First-principles data

| Formula | Case | Method | Remark | Mean nearest-neighbour distance of hydrogen [Å] | off-centre displacement of hydrogen [Å] | Average distance from the original host atom to its nearest neighbors before substitution [Å] |
|---|---|---|---|---|---|---|
| cubic SrTiO₃ (Pm-3m) containing 6.2×10²⁰ cm⁻³ substitutional H on O sites (1.23% site fraction) | periodic array of neutral dopants, at the undoped r2SCAN lattice, site symmetry 4/mmm | r2SCAN | not checked against measurements | 2.021 | 0.00 | 1.953 |